stepped Ir(211) with an adsorbed layer of atomic N, 9.6 N atoms/nm² by RPBE on rescaled rev-vdW-DF2 geometries (remark: the same calculation in rev-vdW-DF2 missed its lab check on pure metals; metastable, as a structure with two adatoms bonded lies lower) -> average adsorption energy per N atom relative to NH₃(g) − 3/2 H₂(g), negative if exothermic 1.37 eV
atomic N overlayer on ZrSi₂(021) with Si termination, axes c < a < b, 4.9 N atoms/nm² by r²SCAN+rVV10 on rescaled rev-vdW-DF2 geometries (remark: the same calculation in rev-vdW-DF2 missed its lab check on pure metals) -> average adsorption energy per N atom relative to NH₃(g) − 3/2 H₂(g), negative if exothermic 0.01 eV